Computed values

UNi2In (Fm-3m), (110) surface, 4.5 Å film by DFT (r2SCAN) (remark: doubtful: the reference from which the result counts may be unsound) -> surface energy 0.90 J m⁻²
Ge<sub>3</sub>C<sub>2</sub> (I-4m2), In<sub>Ge</sub> defect (site 1 of 4), doped with 3.33% indium by SOGGA -> mean density of states in a window of roughly ±0.4 eV centred on E<sub>F</sub> 0.097 states/eV per atom
Ta2VO6 (P42/mnm), Ni substituting for V, 1 in 4 by r2SCAN+rVV10 (remark: not the ground state) -> net magnetic moment of the simulation cell (spin only) 10.98 μ_B, largest single-site spin moment (m<sub>max</sub>) 2.185 μ_B
MgPd5Ag4 (P4/mmm), (101) surface, 6.2 Å film by DFT (r2SCAN) -> electron work function 4.39 eV